First-principles data

When CsLiSO4 (space group P63) (gap: HSE06, wavelength: 589, thickness: 500) is calculated with r²SCAN, the computed Kane energy of the transition across the least direct gap is 0.01 eV.

When RbLaO2 (space group R-3m) (gap: HSE06, wavelength: 589, thickness: 500) is calculated with r²SCAN, the computed Kane energy of the transition across the least direct gap is 0.48 eV.

When Hg2P2Se6 (space group C2/c) (gap: HSE06, wavelength: 589, thickness: 500) is calculated with r2SCAN+rVV10, the computed Kane energy of the transition across the least direct gap is 0.00 eV.

When γ-CsPbI3 (gap: own, wavelength: 589, thickness: 500) is calculated with r2SCAN+rVV10, the computed Kane energy of the transition across the least direct gap is 2.05 eV.

We ran r2SCAN+rVV10 on Sn2Sb2Te5 (space group P-3m1) (gap: HSE06, wavelength: 589, thickness: 500) and found that its computed Kane energy of the transition across the least direct gap is 0.57 eV.

We ran r²SCAN on Th3P4-type Th3As4 (gap: HSE06, wavelength: 589, thickness: 500) and found that its computed Kane energy of the transition across the least direct gap is 0.32 eV.

When BeCO3 (space group P3121) (gap: HSE06, wavelength: 589, thickness: 500) is calculated with r²SCAN, the computed Kane energy of the transition across the least direct gap is 0.00 eV.

We ran r2SCAN+D4 on La2SeS2 (space group Pnma) (gap: HSE06, wavelength: 589, thickness: 500) and found that its computed Kane energy of the transition across the least direct gap is 0.00 eV.

We ran r2SCAN+D4 on (POCl3)(Cl2) (space group Pc) (gap: HSE06, wavelength: 589, thickness: 500) and found that its computed Kane energy of the transition across the least direct gap is 0.05 eV.

We ran r²SCAN on ScGa3N4 (space group Pm-3m) (gap: HSE06, wavelength: 589, thickness: 500) and found that its computed Kane energy of the transition across the least direct gap is 0.02 eV.

We ran r2SCAN+rVV10 on ThOS (space group P4/nmm) (gap: G0W0, wavelength: 589, thickness: 500) and found that its computed Kane energy of the transition across the least direct gap is 0.00 eV.

We ran r²SCAN on Ca3P3N7 (space group P2/c) (gap: G0W0, wavelength: 589, thickness: 500) and found that its computed Kane energy of the transition across the least direct gap is 0.45 eV.

When Cs2KAuF6 (space group P4/mmm) (gap: HSE06, wavelength: 589, thickness: 500) is calculated with r2SCAN+rVV10, the computed Kane energy of the transition across the least direct gap is 0.00 eV.

When Ba3SiO3 (space group P4/nbm) (gap: HSE06, wavelength: 808, thickness: 500) is calculated with r²SCAN, the computed Kane energy of the transition across the least direct gap is 1.40 eV.

We ran r2SCAN+rVV10 on LuCuS2 (space group Pnma) (gap: HSE06, wavelength: 589, thickness: 500) and found that its computed Kane energy of the transition across the least direct gap is 0.00 eV.

We ran r2SCAN+rVV10 on K2LiTlCl6 (space group Fm-3m) (gap: HSE06, wavelength: 589, thickness: 500) and found that its computed Kane energy of the transition across the least direct gap is 0.00 eV.

We ran r2SCAN+D4 on Sb2Te2Se (space group R3m) (gap: HSE06, wavelength: 589, thickness: 500) and found that its computed Kane energy of the transition across the least direct gap is 0.71 eV.

When Ca5Fe3O8 (space group F222) (gap: HSE06, wavelength: 589, thickness: 500) is calculated with r2SCAN+U, the computed Kane energy of the transition across the least direct gap is 0.00 eV.